tantalum monoxide (TaO) (Pm-3m, No. 221) by r2SCAN => rms displacement along one axis at 298 K (Ta) 0.051 Å, rms displacement along one axis at 298 K (O) 0.064 Å
ZrTaN (P4/nmm) by r2SCAN => plasma energy 5.3 eV, root mean square Fermi speed 0.60 ×10⁶ m/s, states of both spins at Fermi level 0.43 per eV per atom, electron phonon coupling lambda 0.52, transport electron phonon coupling 0.63, phonon energy below which half of the transport coupling lies 22 meV